First-principles data

Sn for Si in plane 3 (site 1, with 1 Ge and 3 Si as neighbours) at a contact of amorphous Ti0.33(Si,Ge)0.67 on Si0.5Ge0.5, sample 3
functional: HSE06 + SOC
segregation energy from the bulk: 0.3 eV
shift of the electron barrier: -0.054 eV

As for Ge in the film (site 5, with 5 Ti, 1 Ge and 1 Si as neighbours) at a contact of amorphous Ti0.33(Si,Ge)0.67 on Si0.5Ge0.5, sample 2
functional: r²SCAN (VASP, unrelaxed, cells: 4, k points: 2)
segregation energy from the bulk: -1.06 eV
shift of the electron barrier: -0.049 eV

chemisorbed oxygen on Pd/Pt(111) capped with one monolayer of Pt (+4% strain)
functional: RPA (GPAW, free layers: 2, layers: 4)
O adsorption energy from 1/2 to 1 ML: -0.12 eV

(101̄5) ruthenium grain boundary containing a substitutional sulfur impurity at its spacious site
functional: PET-MAD (a learned potential, grain ang: 18, relaxed ang: 13)
segregation energy per defect: -0.53 eV
boundary energy: 1.39 J/m²
excess volume: 0.649 Å

sample 14 of the contact of amorphous Ti₀.₅₀Si₀.₅₀ on silicon with Si replaced by B at plane 4, site 4 (4 Si neighbours)
functional: r²SCAN (VASP, relaxed, cutoff ev: 450)
segregation energy from the bulk: -0.56 eV
shift of the electron barrier: 0.518 eV
volume added by the dopant: -11.3 Å³

Sn in a void on the film side of the a-Ti₀.₅₀Si₀.₅₀/Si interface (sample 1, site 1, coordinated by 1 Ti and 8 Si)
functional: r2SCAN meta-GGA
volume added by the dopant: 16.7 Å³
energy left once the dopant is taken out: 0.00057 eV
volume change left once the dopant is taken out, in size: 0.11 Å³

O–Si⁴⁺–O hop of B around site 126 (∠Si–O–Si = 162° and 131°) in a-SiO₂ with one V_O
functional: HSE06 (CP2K, on relaxed structures, auxiliary basis: admm-tzp, force limit: 0.2, mesh: 1)
migration barrier: 1.94 eV

O adsorbed on monolayer Rh on Ru(0001) under +4% strain
functional: HSE06 (our DFT code, free layers: 2, k points: 12, layers: 4)
O adsorption energy at 1/4 ML: -1.87 eV
change in work function at 1/4 ML: 0.56 eV

S-segregated Σ5(310) boundary in Cu (interstitial position 1)
functional: LDA (SIESTA, on a learned potential's structure, single-ζ)
specific resistance: 0.899 fΩ m²

Si jump along O–Si(IV)–O around site 30 (127° and 132° Si–O–Si angles) in structural model A of a-SiO₂
functional: PET-MAD (a learned potential)
energy change in the hop: 1.07 eV

O-doped Cu Σ3(111) grain boundary (tight substitutional site, 7-fold cell)
functional: r²SCAN (our DFT code, on a learned potential's structure, mesh ang: 32)
segregation energy per defect: 0.22 eV
boundary energy: 0.11 J/m²

Ge migration path Si(0)-Si(+2)-O at the SiO₂-on-Si(001) interface (model A, entry 38, Si-Si spacing 2.34 Å, Si-O-Si angle 143 deg)
functional: r²SCAN (CP2K, relaxed)
formation energy relative to the atom in crystalline Si: 4.70 eV